compound; space group; case; theory; remark; result
untwisted double-layer WS2 with staggered AbA BcB stacking order; -; biaxial strain ε = -4%, site order: bottom to top, uppercase = anion; HSE06 on r2SCAN+rVV10 geometries; not checked against measurements; calculated electronic band gap 2.17 eV
gas-phase dissociative ionization e⁻ + toluene → CH2Ph⁺ + H + 2 e⁻; -; -; PBE0-D3(BJ)//ωB97X-D3(BJ); -; thermodynamic threshold (T = 0 K) 10.94 eV
acetic acid adsorbed on bare monoclinic ZrO2(-111); -; 0.75 intact molecules per nm²; HSE06-D3//r2SCAN+rVV10; at best metastable, as a reacted form is lower in r2SCAN+rVV10; E_slab+ads − E_slab − E_ads,free -1.69 eV
HCl adsorbed on Ru(0001) precovered with 6.9 Cl per nm²; -; 1.02 nm² cell; optB88-vdW//rev-vdW-DF2; "the same calculation in rev-vdW-DF2 missed its lab check on clean surfaces; an adsorbed state may be short-lived; it binds differently on the clean surface"; ΔE_ads relative to the clean surface (positive = weaker adsorption) 0.15 eV
neutral loss of CO on electron ionization of gaseous Ru(CO)4(N2) (products: Ru(CO)3(N2)⁺ + CO + 2 e⁻); -; -; r2SCAN-D4//ωB97X-D3(BJ); not checked against measurements; thermodynamic threshold (T = 0 K) 8.94 eV
gas-phase reaction SbH2(NiPr2) → SbH3 + iPrN=CMe2; -; -; PBE0-D3(BJ); not checked against measurements; "reaction enthalpy at 298 K 46.3 kJ mol⁻¹; entropy of reaction at 298 K and 1 bar 172 J/(mol K)"
monoclinic InGaZnO4; P2/m; Fe_{Ga} defect, Ga and Zn ordered in rows, charge +1, spin 2, about Cs symmetry, nucleus: O with 1 Fe at 1.83 Å and 2 Zn at 2.00 Å, 1.83 Å from the atom with the most spin; HSE06; the sign means little, as η is near 1; "¹⁷O quadrupole coupling constant -3.87 MHz; nuclear quadrupole coupling asymmetry η 0.90"
H atom transfer from adsorbed (CH3)3CNH to the Al-terminated Al3Ta(110) surface, leaving (CH3)3CN*; -; -; harmonic transition-state theory on r2SCAN+rVV10//rev-vdW-DF2; the same calculation in rev-vdW-DF2 missed its lab check on barriers; "log10 of the forward rate coefficient in s⁻¹ at 200 °C 1.3; log10 of the forward rate coefficient in s⁻¹ at 300 °C 3.5; log10 of the forward rate coefficient in s⁻¹ at 400 °C 4.9; lg(k_rev/s⁻¹) at 300 °C, site-normalised, unit coverages 5.6"
hydroxylated (101) surface of α-cristobalite SiO2, 4.9 OH nm⁻², all single silanols; -; "reaction O-Ru(EtCp)* + H2O → O-Ru(OH)* + EtCpH (co-reactant's ligand exchange; following O-H* + Ru(EtCp)(dmpd) → O-Ru(EtCp)* + Hdmpd; the grafted Ru is bonded to one O and one OH of the surface; dmpd = 2,4-dimethylpentadienyl), 1.63 nm² supercell"; r2SCAN+rVV10; -; "length of the newly formed Ru-O bond in the product 1.92 angstrom; length of the newly formed H-O bond in the product 0.97 angstrom"
amorphous phase of MgAl2O4; -; reaction Al-O + H2O → Al-OH + H-O of one molecule with one Al-O bond, at one 1.75 Å bond picked for a low product, with the attacked Al bonded to 4 O, and the leaving O to 2 Al and 1 Mg at angles of 96° and 132° to the bond, before the molecule comes; r2SCAN+rVV10; a learned potential made the glass; "net charge on the attacked Al by Bader partitioning 2.47 e; Bader charge of the leaving oxygen -1.66 e"
aqueous-phase [Sn(CH3N5)(OH)(H2O)2]+; -; "distorted seesaw, singlet, ligand bound by 1 ring N, protonated at ring N; ligand, in any protonation state: 5-aminotetrazolate"; B3LYP-D4/C-PCM with no outer waters; -; "distance from the most positive H to its bonded O atom 0.972 angstrom; E_ZPE 328.2 kJ mol⁻¹; ligancy of Sn 4"
Zr4Al3; P6/mmm; -; RPBE + Boltzmann transport; the same calculation in r2SCAN missed its lab check; "electrical resistivity due to phonon scattering at 373 K, current along a 44.3 uOhm cm; ρc(373 K), phonon-limited 21.4 uOhm cm; orientationally averaged phonon-limited resistivity at 373 K 32.7 uOhm cm"
gas-phase reaction MnBr(CO)5 → MnBr(CO)4 + CO; -; -; a collision-limit estimate on ωB97M(2)//PBE0-D3(BJ); not checked against measurements; "upper-limit estimate of log10(k∞ / s⁻¹) at T = 200 °C 3.4; upper-limit estimate of log10(k∞ / s⁻¹) at T = 300 °C 6.0; upper-limit estimate of log10(k∞ / s⁻¹) at T = 400 °C 7.9"
rutile-structured TiO2 with Ti-site co-substitution of 2 Zn and 4 Ta per 12-f.u. supercell; -; lowest arrangement found, stress-free, space group Cmm2, the ideal rutile cell's axes a ≤ b, single domain at 0 K and fixed strain; LDA; "the same calculation in r2SCAN+rVV10 missed its lab check; undoped rutile TiO2 comes out much too soft"; "relative permittivity εr in the b direction from the D–E chord between ±1 MV/cm 71.7; induced dielectric polarization P_ind (E ∥ b, 1 MV/cm) 6.26 μC/cm²; energy storage density at 1 MV/cm along b 3.11 J/cm³"
CO adsorbed on a freestanding graphene sheet; -; 0.77 intact molecules per nm²; RPBE-D3//r2SCAN+rVV10; -; E_slab+ads − E_slab − E_ads,free -0.13 eV
otherwise H-passivated Si(001)-2×1 surface; -; reaction BCl3(g) → BCl2* + Cl* (dissociative adsorption) at the two atoms of one dimer (bare Ge and bare Ge), 2.36 nm² supercell; r2SCAN+rVV10; "this method missed its lab check on barriers; no saddle was found"; Ea (relative to the path's starting point) 0.00 eV
tetragonal Zr5Ni4Al; P4/m; r2SCAN-optimized geometry; r2SCAN+SOC + Boltzmann transport with a constant mean free path; the same calculation in r2SCAN missed its lab check; "295 K Hall concentration (unsigned, from the mean Hall coefficient) 1.52 ×10²² cm⁻³; Hall mobility per nm of mean free path at 295 K 2.02 cm²/(V s)"
gaseous CuCl(C2Me2); -; name: (2-butyne)chlorocopper; B2GP-PLYP-D3(BJ)//ωB97X-D3(BJ); "not checked against measurements; the double hybrid and the other functionals disagree"; "vertical ionization potential 9.95 eV; adiabatic ionization potential 9.86 eV"
gas-phase dissociative electron attachment e⁻ + InMe2(NCO) → InMe(NCO)⁻ + CH3; -; -; r2SCAN-D4//ωB97X-D3(BJ); not checked against measurements; thermodynamic threshold (T = 0 K) 0.28 eV
hydrogenated amorphous SiCN with 39 atomic percent hydrogen (simulated as Si36N22C28H54); -; reaction Si-CH3 + HBr → Si-Br + CH4 of one molecule with one Si-CH3 bond, one bond selected for low ETS, r = 1.87 Å, θ(Si–C–X) = 111°/111°/112°, nearest neighbors of attacked Si: 1 N and 3 C, of leaving C: 3 H and 1 Si; r2SCAN+rVV10; "this method missed its lab check on reaction energies; the glass is a bond-switching model"; "Gibbs free energy of reaction at 25 °C with the byproduct released to the gas phase and each gas at 1 bar -1.22 eV; Gibbs free energy of reaction at 400 °C with the byproduct released to the gas phase and each gas at 1 bar -1.18 eV; Gibbs free energy of reaction at 900 °C with the byproduct released to the gas phase and each gas at 1 bar -1.10 eV"
MoO2Cl2* on O-precovered Mo(110), 10.7 O nm⁻²; -; supercell area of 1.12 nm²; r2SCAN+rVV10//rev-vdW-DF2; "the same calculation in rev-vdW-DF2 missed its lab check on clean surfaces; the layer rearranges into a higher form than its reference, and a lower one may exist; an adsorbed state may be short-lived; it may split as it lands; the layer has a lower arrangement that the search missed"; "chemisorption or physisorption energy (negative if bound) -3.42 eV; ΔE_ads relative to the clean surface (positive = weaker adsorption) 2.15 eV"
clean C54-TiSi2(001) slab; -; "Cl atom (bonded to Ta, and to Ti of the surface; one of 4 alike) of intact adsorbed TaCl5, adsorbate coverage of 0.64 per nm²"; r2SCAN on r2SCAN+rVV10 geometries; "the thin slab distorts; the surface is metastable, as it has a lower form; at best metastable, as a reacted form is lower"; "Bader effective charge of chlorine in the ground state -0.65 e; Cl Bader charge (core-hole state, incl. hole charge) -0.05 e; Bader electrons gained by the adsorbate upon core-hole creation (overestimates the charge transfer) 0.57; highest minus lowest initial-state Cl 2p3/2 core-level shift (CLS) among like atoms 0.34 eV"
two-atom system of uncharged P and Tl in free space; -; lowest unrestricted SCF solution located; scalar-relativistic r2SCAN; -; number of unpaired electrons (nα − nβ) at r = 2.4 Å 2
Cu(111) with adsorbed ZnCl; -; -; rev-vdW-DF2; -; "minimum bond length from adsorbed-species zinc to surface copper 2.48 angstrom; zinc–chlorine bond length in the adsorbate 2.12 angstrom"
the gas-phase reaction Rh(MeCp)(chd) → Rh(cyclo[CH2CHCHCHCHCH])(MeCp) + H; -; chd: 1,3-cyclohexadiene; a collision-limit estimate on r2SCAN-D4//PBE0-D3(BJ) with Lindemann falloff; not checked against measurements; log₁₀ kub (s⁻¹), upper bound at T = 300 °C and p(N2) = 100 Pa -12.7
polar orthorhombic (Pca21) Hf0.5Zr0.5O2 with Ga on 6.25% of the cation sites and compensating vacancies on 1.56% of the O sites; -; (001) film at -1% biaxial strain, one quasi-random Hf15Zr15Ga2O63 cell, single domain, axis 1 the long one and 3 along the polarization as counted from fluorite; LDA; not checked against measurements; "elastic stiffness coefficient c44 (Voigt notation) 75 GPa; elastic stiffness coefficient c55 (Voigt notation) 78 GPa; elastic stiffness coefficient c66 (Voigt notation) 121 GPa"
polar orthorhombic HfO2 (space group 29) with cation-site La at 6.25% and compensating O vacancies on 1.56% of the O sublattice; -; (001) film, +1% biaxial strain, one Hf30La2O63 SQS; r2SCAN; not checked against measurements; "cell length a 5.334 angstrom; b-axis lattice constant 5.107 angstrom; cell length c 5.077 angstrom"
the reaction hfac* → CF2C(O)CHC(CF3)O* + F* on Al-terminated θ-CuAl2(001); -; hfac: hexafluoroacetylacetonate; rev-vdW-DF2; "this method missed its lab check; the surface itself rearranges"; energy barrier for the surface reaction from the adsorbed initial state 0.40 eV
c-CH(SiCl2)CHCHCHCH adsorbed on the Si-terminated h-MoSi2(10-11) surface; -; -; optB88-vdW//rev-vdW-DF2; "the same calculation in rev-vdW-DF2 missed its lab check; some starts fell apart, so it may be short-lived"; formation energy (gas-phase reference states: HCl, SiH4, CH4, H2) 2.33 eV
bixbyite In2O3; Ia-3; F_{i}–F_{i} center, charge -1, spin 1/2, about C1 symmetry, nucleus: O with 4 In at 2.13 to 2.20 Å, 2.67 Å from the atom with the most spin; r2SCAN on HSE06 geometries; in a test radical the isotropic part was over 25% off the all-electron value; "¹⁷O A_iso -10.5 MHz; b(¹⁷O) in A∥ = a + 2b -11.7 MHz"
cubic SrTiO3; Pm-3m; H_{i} defect; HSE06 + a hydrogenic model with r2SCAN's band mass; "a lower state may be missing; the host's gap is unsure"; "(+1/0) donor level above the valence band 3.33 eV; (+1/0) donor level below the conduction band 0.00 eV"
rutile TiO2 with 1 Zn for Ti and 2 Sb for Ti in 8 formula units; -; lowest arrangement found, stress-free, space group Imm2, the ideal rutile cell's axes a ≤ b; PBEsol; "the same calculation in r2SCAN+rVV10 missed its lab check; the cell is polar, so this may be a frozen ferroelectric's response; its symmetry isn't settled; one mode may be slightly unstable; undoped rutile TiO2 comes out much too soft"; "polar soft-mode frequency ωSM along a -12 1/cm; ω_soft (E ∥ b) -12 1/cm; polar soft-mode frequency ωSM along c 230 1/cm; soft-mode fraction of the ionic dielectric constant along a 0.97; relative contribution of the soft mode to the lattice dielectric constant along b 0.97; soft-mode fraction of the ionic dielectric tensor component ε_ion,cc 0.24"